Calculated properties

Sr2ZrTiO6 (P4/mmm), P4/mmm order with 33% unlike pairs by DFT (PBEsol) => ρ 5.257 g/cm³, average nearest-neighbour interatomic distance 2.129 Å
ZrTi2N3 (Immm), +0.5% biaxial strain in the (001) plane by PET-OMAD-S (machine-learned potential) => mean atomic volume 10 Å^3/atom